Calculated properties

PBEsol run on Ga3Al3As2Sb4 [P1] finished: computed gap between filled and empty levels = 0.000 eV
WC run on TiWAl [Fmm2], (0 0 1) surface, 20.9 Å film finished: density of states within about 0.2 eV of the Fermi level = 0.997 states/eV per atom